Simulation summary

monoclinic Au5Ni4 (space group No. 12) by PBEsol (remark: doubtful) → density of states within about 0.2 eV of the Fermi level 1.262 states/eV per atom, spin polarisation near the Fermi level -54.94 %
orthorhombic Hf2Te (space group No. 63) by BEEF-vdW → density of states within about 0.2 eV of the Fermi level 0.622 states/eV per atom
tetragonal NbV3 (space group No. 129), same cell size and shape as HfV3 by MS1 → density of states within about 0.2 eV of the Fermi level 1.645 states/eV per atom
V4ZnC2As (space group P-6m2), -0.75% uniaxial strain along [11-20] by r2SCAN → density of states within about 0.2 eV of the Fermi level 0.516 states/eV per atom, energy relative to the unstrained cell 0.553 meV/atom, uniaxial stress, positive in tension -2.145 GPa
rhombohedral BaZrP2 (space group No. 166) by SCAN+rVV10 → density of states within about 0.2 eV of the Fermi level 0.140 states/eV per atom
Hf3Ta3GeSi2 (space group P-62m) by r2SCAN+SOC → density of states within about 0.2 eV of the Fermi level 0.729 states/eV per atom
Nb3Te2 (space group I4/mmm), +1.5% uniaxial strain along [110] by r2SCAN+D3(BJ) → density of states within about 0.2 eV of the Fermi level 0.478 states/eV per atom, energy relative to the unstrained cell 3.088 meV/atom, uniaxial stress, positive in tension 3.015 GPa
cubic LiCu4In (space group No. 216) by LDA → density of states within about 0.2 eV of the Fermi level 0.428 states/eV per atom
tetragonal Fe6CoGe (space group No. 123) by v2-sregTM → density of states within about 0.2 eV of the Fermi level 0.730 states/eV per atom, spin polarisation near the Fermi level -41.72 %, largest spin moment on one atom 2.418 μB
tetragonal Ba2CaRuSe6 (space group No. 87), (001) plane strained biaxially by +2.4% by r2SCAN → density of states within about 0.2 eV of the Fermi level 0.535 states/eV per atom, spin polarisation near the Fermi level -45.61 %, largest spin moment on one atom 0.899 μB, energy relative to the unstrained cell 12.00 meV/atom, mean in-plane stress, positive in tension 1.883 GPa
tetragonal RuCu3Ti5 (space group No. 119) by r2SCAN → density of states within about 0.2 eV of the Fermi level 1.239 states/eV per atom
D022 VNi3 (space group No. 139) by PBEsol → density of states within about 0.2 eV of the Fermi level 0.660 states/eV per atom, mean Fermi velocity 2.740 10⁵ m/s
Fe4CoRh (space group F-43m) by HSE06 → density of states within about 0.2 eV of the Fermi level 0.263 states/eV per atom, spin polarisation near the Fermi level -14.03 %, shear modulus (Hill average) 67.56 GPa, Young's modulus (Hill average) 177.1 GPa, elastic constant C11 273.2 GPa, elastic constant C12 97.11 GPa
tetragonal Sc3Zn4 (space group No. 139) by r2SCAN → density of states within about 0.2 eV of the Fermi level 0.776 states/eV per atom, shear modulus (Hill average) 50.58 GPa, Young's modulus (Hill average) 124.8 GPa, elastic constant C11 123.2 GPa, elastic constant C12 42.27 GPa, elastic constant C13 61.11 GPa
tetragonal CuHf2Sb3 (space group No. 115) by SOGGA (remark: doubtful: the k-mesh, or the interpolation on it, may be too coarse) → density of states within about 0.2 eV of the Fermi level 0.572 states/eV per atom
tetragonal CsCd4Bi3 (space group No. 123), +1.2% [110] uniaxial strain by AM05 → density of states within about 0.2 eV of the Fermi level 0.186 states/eV per atom
tetragonal Ti5Cu4Pt (space group No. 123) by r2SCAN → density of states within about 0.2 eV of the Fermi level 0.716 states/eV per atom, spin polarisation near the Fermi level 2.62 %, largest spin moment on one atom 0.712 μB
monoclinic Ti4Mo3 (space group No. 8), (010) plane strained biaxially by +2% by HSE06 → density of states within about 0.2 eV of the Fermi level 0.763 states/eV per atom, energy relative to the unstrained cell 11.50 meV/atom, mean in-plane stress, positive in tension 5.363 GPa
hexagonal HoFe3Cu2 (space group No. 191) by LDA (VWN) → density of states within about 0.2 eV of the Fermi level 3.524 states/eV per atom, spin polarisation near the Fermi level 7.05 %, largest spin moment on one atom 1.949 μB
Ag3AsSe4 (space group P-43m) by rSCAN (remark: doubtful) → density of states within about 0.2 eV of the Fermi level 0.375 states/eV per atom
TaMoB (space group Cmcm) by BEEF-vdW → density of states within about 0.2 eV of the Fermi level 0.369 states/eV per atom
FeCo2Rh (space group I-4m2) by PBEsol+SOC → density of states within about 0.2 eV of the Fermi level 1.568 states/eV per atom, largest spin moment on one atom 2.484 μB, largest orbital moment on one atom, in size 0.075 μB
cubic Laves phase TiCr2, at 8 GPa by PBEsol → density of states within about 0.2 eV of the Fermi level 0.531 states/eV per atom
IrAg2Ni (space group I4/mmm), on the lattice of IrCo2Ni by PBEsol → density of states within about 0.2 eV of the Fermi level 1.293 states/eV per atom, mean Fermi velocity 2.502 10⁵ m/s, largest spin moment on one atom 0.000 μB
AlB2-type vanadium diboride, biaxially strained by -2.4% in the (0001) plane, cell otherwise fixed by LAK → density of states within about 0.2 eV of the Fermi level 0.382 states/eV per atom, mean Fermi velocity 5.176 10⁵ m/s, energy relative to the unstrained cell 26.14 meV/atom, mean in-plane stress, positive in tension -22.13 GPa
triclinic Gd2Co2B3C (space group No. 1), at 6 GPa by r2SCAN → density of states within about 0.2 eV of the Fermi level 0.410 states/eV per atom, spin polarisation near the Fermi level 19.29 %, largest spin moment on one atom 7.019 μB
tetragonal TaNi4 (space group No. 87) by r2SCAN → density of states within about 0.2 eV of the Fermi level 1.147 states/eV per atom
rhombohedral Mn2ZnC (space group No. 166) by mBEEF → density of states within about 0.2 eV of the Fermi level 0.468 states/eV per atom, mean Fermi velocity 3.443 10⁵ m/s, spin polarisation near the Fermi level -35.04 %, largest spin moment on one atom 2.775 μB
Cu2Au3Sn (space group Cmmm), on the lattice of Cu2In3Sn by PBEsol → density of states within about 0.2 eV of the Fermi level 0.352 states/eV per atom
cubic RhNiZnGa (space group No. 216), (110) plane strained biaxially by +1.2% by HSE06 → density of states within about 0.2 eV of the Fermi level 0.342 states/eV per atom, mean Fermi velocity 6.081 10⁵ m/s, energy relative to the unstrained cell 2.902 meV/atom, mean in-plane stress, positive in tension 2.853 GPa
Sc4RuIr (space group I422), at 4 GPa by TM → density of states within about 0.2 eV of the Fermi level 0.935 states/eV per atom
MoCo3 (space group I4/mmm), on the lattice of MoPt3 by PBEsol → density of states within about 0.2 eV of the Fermi level 1.506 states/eV per atom, mean Fermi velocity 2.072 10⁵ m/s, spin polarisation near the Fermi level -41.03 %, largest spin moment on one atom 1.378 μB